First-principles data

cubic lithium antimonide (Li₃Sb) [Fm3̄m] was studied in DFT (r2SCAN), where its max(m_e*, m_h*) over all directions equals 0.36 m₀. monoclinic GeIrSe [P2₁/c] was studied in r2SCAN+rVV10, where its max(m_e*, m_h*) over all directions equals 1.80 m₀. Within DFT (r2SCAN), AgSbSe2 [Fd-3m] is found to have a max(m_e*, m_h*) over all directions of 0.36 m₀.